DFT results

We ran HSE on O_i near the a-La<sub>2</sub>O<sub>3</sub>/a-SiO<sub>2</sub> interface (charge-dependent bonding (0: 3 La + 1 O, -2: 4 La), 3.3 Å within a-La<sub>2</sub>O<sub>3</sub> from interface 1) (remark: one site in one model; the defect moves or rebonds away from this site; not converged with the cell's size; this method missed its lab check) and found that its transition level above valence band of amorphous La2O3 (0/-2) is 1.76 eV, its transition level below conduction band of amorphous La2O3 (0/-2) is 2.96 eV, its transition level above valence band of amorphous SiO2 (0/-2) is 3.87 eV and its transition level below conduction band of amorphous SiO2 (0/-2) is 3.60 eV.